DFT-PBEsol gives monoclinic Na₃Li₃Cl₄Br₂ (space group C2/m, monoclinic) a cell volume per atom of 20.5 Å³ per atom.
DFT-PBEsol predicts that a neutral Al antisite on the P site (next to 1 B) in tetragonal Al₆GaBP₈ (space group I4̄m2, tetragonal) (32-atom cell, from the pure elements) (remark: doubtful) has an E_form of 2.94 eV.
DFT-PBE gives a neutral N vacancy (site 3 of 5) in Ta4Nb2CN5 (space group Pm) (24-atom cell) (remark: doubtful: the average over energy may be far from the value at the Fermi level itself, and can even change the other way) a density of electronic states g(E) within roughly 0.4 eV on either side of the Fermi level of 0.153 states/eV per atom.
HSE06@PBE gives the (11-20) surface of In2AlP2As (space group P3m1) (4.2 Å film) an ionisation energy of 5.93 eV.
DFT-r2SCAN gives monoclinic Bi₄P₄Te₃S₃ (space group P2/m, monoclinic) (remark: doubtful: it includes the strain energy of another functional's geometry) a formation energy of 0.17 eV per atom.
PET-OMat-S (machine-learned potential) gives a (100)-oriented surface of tetragonal ZrHfO₄ (space group I4̄m2, tetragonal) (4.0 Å film) a specific surface energy of 0.82 J m⁻².
DFT-PBE predicts that the (100) surface of NbW2CN2 (space group C2) (6.1 Å film) has a work function φ of 3.47 eV.
DFT-PBEsol predicts that a (100)-oriented surface of orthorhombic Si₂CGe (space group Pmn2₁, orthorhombic) (8.2 Å film) has a mean nearest-neighbour (NN) spacing of 1.997 Å, a geometric slab thickness excluding atomic radii of 8.087 Å and a min. internuclear distance of 1.787 Å.